[optB88-vdW] HfZrSb in C2/c (remark: doubtful: it includes the strain energy of another functional's geometry): energy of mixing from Zr2Sb and Hf2Sb in the I4/mmm structure = -0.243 meV/atom